Calculated properties

RbRhSe2 (space group #166) was studied in DFT (LDA) (remark: without LO-TO splitting), where its ω_max(Γ) equals 242 cm⁻¹.

Ti3SSe3Te2 (space group #156) was studied in r2SCAN-L (remark: doubtful: it includes the strain energy of another functional's geometry), where its formation energy per atom equals -1.12 eV per atom.